{"formula": "La5YAu4Cd2", "sg": "I4mm", "case": "on the lattice of La5YAu4Zn2", "xc": "AM05", "density of states within about 0.4 eV of the Fermi level [states/eV per atom]": 0.923}
{"formula": "PdNi2ZnCd2", "sg": "I4mm, No. 107", "xc": "AM05", "density of states within about 0.4 eV of the Fermi level [states/eV per atom]": 0.431, "energy of mixing from PdNi2Zn3 and PdNi2Cd3 in the P4/mmm structure [meV/atom]": 30.65}
{"formula": "PdPtTe10", "sg": "P-1, No. 2", "xc": "HSE06", "remark": "doubtful: the cells may differ in a second way, such as a distortion that only some of them made, so their differences needn't come from the stated change", "density of states within about 0.4 eV of the Fermi level [states/eV per atom]": 0.180}
{"formula": "Ba6Co2NiGe3", "sg": "Cm, No. 8", "xc": "HSEsol", "density of states within about 0.4 eV of the Fermi level [states/eV per atom]": 0.416, "spin polarisation near the Fermi level [%]": 2.71, "largest spin moment on one atom [μB]": 1.947}
{"formula": "Nb4Pt", "sg": "Fmmm, No. 69", "xc": "GGA-PBEsol", "density of states within about 0.4 eV of the Fermi level [states/eV per atom]": 0.996}
{"formula": "Hf3TiZr4N2", "sg": "Fmmm, No. 69", "xc": "optB86b-vdW", "density of states within about 0.4 eV of the Fermi level [states/eV per atom]": 0.897}
{"formula": "Nb5TiCN5", "sg": "P3m1, No. 156", "xc": "WC", "density of states within about 0.4 eV of the Fermi level [states/eV per atom]": 0.430}
{"formula": "NiPtTe10", "sg": "C2/m, No. 12", "xc": "HISS", "density of states within about 0.4 eV of the Fermi level [states/eV per atom]": 0.262, "energy of mixing from PtTe5 and NiTe5 in the P2/m structure [meV/atom]": 3.885}
{"formula": "Ti3AlN2", "sg": "P6_3/mmc, No. 194", "xc": "GGA-PBEsol", "density of states within about 0.4 eV of the Fermi level [states/eV per atom]": 0.451, "shear modulus (Hill average) [GPa]": 134.7, "Young's modulus (Hill average) [GPa]": 326.8, "elastic constant C11 [GPa]": 363.3, "elastic constant C12 [GPa]": 88.46, "elastic constant C13 [GPa]": 116.4}
{"formula": "Sr6Ir3Zn2Cd", "sg": "Cm, No. 8", "xc": "HISS", "density of states within about 0.4 eV of the Fermi level [states/eV per atom]": 0.506, "energy of mixing from Sr2IrZn and Sr2IrCd in the R3m structure [meV/atom]": -0.413}
{"formula": "Ti4N", "sg": "Pm-3m, No. 221", "xc": "HISS", "density of states within about 0.4 eV of the Fermi level [states/eV per atom]": 0.675}
{"formula": "Ta2NbRu", "sg": "P4/mmm, No. 123", "xc": "r²SCAN+SOC", "density of states within about 0.4 eV of the Fermi level [states/eV per atom]": 0.530}
{"formula": "BaMo2O4", "sg": "Cmcm, No. 63", "xc": "HSE06", "density of states within about 0.4 eV of the Fermi level [states/eV per atom]": 0.181}
{"formula": "RuAl2", "sg": "Pnma, No. 62", "xc": "LDA", "density of states within about 0.4 eV of the Fermi level [states/eV per atom]": 0.378, "energy relative to the I4/mmm structure [meV/atom]": 63.64}
{"formula": "Ag2Au4In", "sg": "Cm, No. 8", "xc": "vdW-DF2", "density of states within about 0.4 eV of the Fermi level [states/eV per atom]": 0.321}
{"formula": "ScZrFeCo", "sg": "P4mm", "xc": "HSE06", "density of states within about 0.4 eV of the Fermi level [states/eV per atom]": 0.245, "highest zone-centre vibration of the computed cell [cm⁻¹]": 318.6}